Calculated properties

At the r2SCAN level, Si-rich a-SiN:H (13% H) containing one added Ir atom (charge -1 e, most stable site in each amorphous cell, cell-averaged) (remark: this method missed its lab check; the glass is a bond-switching model) shows a d_min(Ir–X), X = any neighbouring atom of 1.91 Å.

According to r2SCAN, interstitially incorporated Ir in amorphous Hf₂Si₂O₅N₂ (charge +2 e, most stable site in each amorphous cell, cell-averaged) (remark: this method missed its lab check; a learned potential made the glass) has a d_min(Ir–X), X = any neighbouring atom of 1.98 Å.

At the r2SCAN level, a single Ir interstitial in borosilicate glass containing four B per 15 Si atoms (charge +2 e, most stable site in each amorphous cell, cell-averaged) (remark: this method missed its lab check; the glass is a bond-switching model) shows a d_min(Ir–X), X = any neighbouring atom of 2.05 Å.

At the r2SCAN level, interstitially incorporated Ir in amorphous SrTiO₃ (charge +1 e, most stable site in each amorphous cell, cell-averaged) (remark: this method missed its lab check; a learned potential made the glass) shows a d_min(Ir–X), X = any neighbouring atom of 2.02 Å.